Computed values

Si dangling bond backed by two C and one N near the nitrided SiO$_2$/4H-SiC(11$\bar{2}$0) interface, 0.6 Å into the 4H-SiC from interface 1, total charge 0, reaction: Si-H → H in one of that atom's back bonds | r2SCAN meta-GGA (remark: one path at one site in one model; the bonds that change differ from those named; the same calculation in HSE06 missed its lab check) | forward barrier: 3.16 eV | reverse barrier: 0.52 eV | reaction energy (final less initial state): 2.64 eV
regular near-interface Si–Si bond in SiO2/Si(001) model 2, 1.9 Å into the Si from interface 1, total charge 0, reaction: Si-Si + H2 → Si-H + H-Si | r2SCAN+rVV10 (remark: one path at one site in one model; not checked against measurements) | forward barrier: 1.84 eV | reverse barrier: 1.87 eV | reaction energy (final less initial state): -0.03 eV
Si dangling bond, Si_3 backbonds, near the SiO2/Si0.75Ge0.25(001) interface with Si0.75Ge0.25 pseudomorphic to Si, 0.8 Å into the Si0.75Ge0.25 from interface 2, total charge 0, reaction: Si-H + H′2 → Si-H′ + HH′ | HISS (remark: one path at one site in one model; the same calculation in HSE06 missed its lab check) | forward barrier: 2.65 eV | reverse barrier: 2.66 eV | reaction energy (final less initial state): 0.00 eV